Calculations on Li2MgZnN2 (space group R3m) (+1.5% shear strain between [11-20] and [1-100]) with DFT-HSE06 yield a computed electronic band gap of 2.6 eV. With SevenNet-0 (machine-learned potential), we obtain for CdAg₂SiSSe₃ (space group Cm) (+2% (001) biaxial strain, out-of-plane dimension fixed) an E(ε) − E(0) of 6.125 meV per atom and a half-trace of the in-plane stress tensor (compression negative) of 1.844 GPa. With PBEsol+SOC, we obtain for NiPd₂ (space group I4/mmm) (+3% strain applied along the [001] axis) a net spin moment of 0.5 Bohr magnetons per atom. Calculations on In2Ga3P3S3 (space group Pmm2) with SCAN+rVV10 yield a hole effective mass mh* harmonically averaged over directions of 0.935 m₀. With HSEsol, we obtain for Ag₃Pd₂Mg (space group P6/mmm) a bulk modulus B0 of 105 GPa. With DFT-HSE06, we obtain for Au₄Ru₄MoTa₃ (space group Imm2) a computed electronic band gap of 0.0 eV. With DFT (LDA), we obtain for L12 Pd₃Pt (space group Pm-3m) an average DOS within approximately ±0.2 eV of the Fermi level of 1.869 states/eV per atom and a Fermi-surface average of vF of 2.873 10⁵ m/s. With DFT-HSE06, we obtain for Au₂VNb (space group P4/mmm) ((110)-plane biaxial strain: +1.5%) a volume per atom of 16 A^3/atom.